DFT results

crystal & space group & functional & result \\
\hline
Tl2SnP2S6 & P-3m1 & r2SCAN with spin-orbit coupling & share of Rashba's pattern in the conduction edge's spins in r2SCAN 0.00 %; valley splitting of the valence edge in r2SCAN 0.000 meV \\
CdAlSbS & R3m & r2SCAN with spin-orbit coupling & share of Rashba's pattern in the conduction edge's spins in r2SCAN 100 %; share of the conduction edge's spins on one axis in r2SCAN 50 %; overall share of the conduction edge's spins on one axis in r2SCAN 50 %; valley splitting of the valence edge in r2SCAN 0.000 meV \\